Simulation summary

Task: estimate the transition-state theory on optB88-vdW//r²SCAN+rVV10 result for the reaction Ru(dmbd)(CO)3 → Ru(dmbd)(CO)2* + CO* (Ru(dmbd)(CO)3 = tricarbonyl(2,3-dimethylbutadiene)ruthenium) at a full inhibitor layer of acetylacetone (enol) (bound by Hacac → C5H7O2* + ½ H2; 2.7 per nm²) on pristine Cu(111) (1.48 nm² cell, gas at 10 Pa) (remark: not checked against measurements; the inhibitors move aside, over an unknown barrier; the product can fall back, so it assumes a further step that takes 1 s; with estimated vibrations).
Answer: log10 of the net rate per site in s⁻¹, ignoring competing reactions (150 °C) -25.0, log10 of the net rate per site in s⁻¹, ignoring competing reactions (250 °C) -23.4 and log10 of the net rate per site in s⁻¹, ignoring competing reactions (350 °C) -22.3